## ordered Ge0.25Si0.75O2 (#150), P321 order with 12% unlike pairs
DFT-PBEsol results
total-energy difference E − E(ordered P3): -4.592 meV atom⁻¹

## YTaB4 (Pmmm)
PET-OMAD-S (machine-learned potential) results
remark: without LO-TO splitting
highest-frequency Γ mode without LO–TO splitting: 841 cm^-1